First-principles data

[r2SCAN+rVV10] a-SiO2 surface with an areal OH density of 4.1 × 10¹⁴ cm⁻², reaction O-H* + SiMe2Cl2 → O-SiMe2Cl* + HCl (first ligand exchange), 1.45 nm² surface cell (remark: one patch of a glass that a learned potential made; so low a frequency is only rough): lower bound on the transition state's imaginary frequency = 98 cm-1